Q: What does r2SCAN with independent particles and HSE06's gap, where absorption reaches 1 per μm give for Y3GaS6 in Cmc21?
A: The optical absorption edge taken at α = 1 μm⁻¹ is 3.31 eV.

Task: estimate the r2SCAN with independent particles and HSE06's gap, where absorption reaches 1 per μm result for AuSrO2 in C2/m (gap: HSE06, wavelength: 589, thickness: 500) (remark: by direct transitions alone, 0.26 eV above the indirect gap).
Answer: optical absorption edge taken at α = 1 μm⁻¹ 3.34 eV

Task: estimate the r2SCAN with independent particles and HSE06's gap, where absorption reaches 1 per μm result for GaAcO3 in Pm-3m (gap: HSE06, wavelength: 365, thickness: 500) (remark: by direct transitions alone, 0.12 eV above the indirect gap).
Answer: optical absorption edge taken at α = 1 μm⁻¹ 5.06 eV

Q: What does r2SCAN+U with independent particles and r2SCAN+U's gap, where absorption reaches 1 per μm give for Fe9O10 in P-1 (gap: own, wavelength: 700, thickness: 200) (remark: by direct transitions alone, 0.13 eV above the indirect gap)?
A: The optical absorption edge taken at α = 1 μm⁻¹ is 1.30 eV.

Task: estimate the r2SCAN with independent particles and HSE06's gap, where absorption reaches 1 per μm result for As2Se2S in C2/m (remark: by direct transitions alone, 0.11 eV above the indirect gap).
Answer: optical absorption edge taken at α = 1 μm⁻¹ 1.22 eV

Q: What does r2SCAN+rVV10 with independent particles and HSE06's gap, where absorption reaches 1 per μm give for CaAlSiH in P3m1 (remark: by direct transitions alone, 0.83 eV above the indirect gap)?
A: The optical absorption edge taken at α = 1 μm⁻¹ is 1.69 eV.

Task: estimate the r2SCAN with independent particles and HSE06's gap, where absorption reaches 1 per μm result for In2Se5 in C2/m (remark: by direct transitions alone, 0.40 eV above the indirect gap).
Answer: optical absorption edge taken at α = 1 μm⁻¹ 1.83 eV

Task: estimate the r2SCAN with independent particles and HSE06's gap, where absorption reaches 1 per μm result for HfRb2O3 in Cmcm (gap: HSE06, wavelength: 589, thickness: 500) (remark: 0.59 eV above the gap).
Answer: optical absorption edge taken at α = 1 μm⁻¹ 5.69 eV

Task: estimate the r2SCAN with independent particles and HSE06's gap, where absorption reaches 1 per μm result for Pb2OF2 in P42/nmc (remark: by direct transitions alone, 0.25 eV above the indirect gap).
Answer: optical absorption edge taken at α = 1 μm⁻¹ 4.09 eV

Task: estimate the r2SCAN+U with independent particles and r2SCAN+U's gap, where absorption reaches 1 per μm result for Fe17O18 in P-1.
Answer: optical absorption edge taken at α = 1 μm⁻¹ 1.43 eV

Task: estimate the r2SCAN+U with independent particles and r2SCAN+U's gap, where absorption reaches 1 per μm result for CsFeO2 in Fd-3m (remark: by direct transitions alone, 0.05 eV above the indirect gap).
Answer: optical absorption edge taken at α = 1 μm⁻¹ 3.97 eV

Task: estimate the r2SCAN with independent particles and HSE06's gap, where absorption reaches 1 per μm result for Sb4Te3S3 in Pmc21 (remark: by direct transitions alone, 0.29 eV above the indirect gap).
Answer: optical absorption edge taken at α = 1 μm⁻¹ 1.51 eV

Task: estimate the r2SCAN+U with independent particles and r2SCAN+U's gap, where absorption reaches 1 per μm result for CaMnSnO4 in Pnma (remark: 0.80 eV above the gap).
Answer: optical absorption edge taken at α = 1 μm⁻¹ 1.32 eV

Task: estimate the r2SCAN+U with independent particles and r2SCAN+U's gap, where absorption reaches 1 per μm result for SrCo2P2O8 in P-3 (gap: own, wavelength: 589, thickness: 500) (remark: by direct transitions alone, 0.08 eV above the indirect gap).
Answer: optical absorption edge taken at α = 1 μm⁻¹ 4.12 eV

Task: estimate the r2SCAN with independent particles and HSE06's gap, where absorption reaches 1 per μm result for Sb3AsS6 in Pmc21 (remark: by direct transitions alone, 0.20 eV above the indirect gap).
Answer: optical absorption edge taken at α = 1 μm⁻¹ 1.57 eV

Q: What does r2SCAN with independent particles and HSE06's gap, where absorption reaches 1 per μm give for CaTiB2O6 in R-3?
A: The optical absorption edge taken at α = 1 μm⁻¹ is 4.91 eV.

Task: estimate the r2SCAN with independent particles and HSE06's gap, where absorption reaches 1 per μm result for La2Pb4O7 in P-1 (remark: by direct transitions alone, 0.11 eV above the indirect gap).
Answer: optical absorption edge taken at α = 1 μm⁻¹ 3.52 eV

Task: estimate the r2SCAN with independent particles and HSE06's gap, where absorption reaches 1 per μm result for lithium aluminum telluride in I-42d (remark: 0.51 eV above the gap).
Answer: optical absorption edge taken at α = 1 μm⁻¹ 3.63 eV

Task: estimate the r2SCAN+U with independent particles and r2SCAN+U's gap, where absorption reaches 1 per μm result for VCaO2 in R-3m (remark: by direct transitions alone, 0.10 eV above the indirect gap).
Answer: optical absorption edge taken at α = 1 μm⁻¹ 2.65 eV

Q: What does r2SCAN with independent particles and HSE06's gap, where absorption reaches 1 per μm give for Mo2TeSe3 in P3m1 (remark: by direct transitions alone, 0.58 eV above the indirect gap)?
A: The optical absorption edge taken at α = 1 μm⁻¹ is 1.73 eV.

Task: estimate the r2SCAN with independent particles and HSE06's gap, where absorption reaches 1 per μm result for BABF in P-62c (remark: by direct transitions alone, 0.66 eV above the indirect gap).
Answer: optical absorption edge taken at α = 1 μm⁻¹ 8.96 eV

Task: estimate the r2SCAN with independent particles and HSE06's gap, where absorption reaches 1 per μm result for BeZnTe2 in I-42d (remark: 0.90 eV above the gap).
Answer: optical absorption edge taken at α = 1 μm⁻¹ 3.57 eV

Task: estimate the r2SCAN+U with independent particles and r2SCAN+U's gap, where absorption reaches 1 per μm result for V2Mg2CuO8 in P21/c (remark: by direct transitions alone, 0.33 eV above the indirect gap).
Answer: optical absorption edge taken at α = 1 μm⁻¹ 2.46 eV

Task: estimate the r2SCAN with independent particles and HSE06's gap, where absorption reaches 1 per μm result for ordoñezite (zinc antimonate) (remark: 0.79 eV above the gap).
Answer: optical absorption edge taken at α = 1 μm⁻¹ 3.55 eV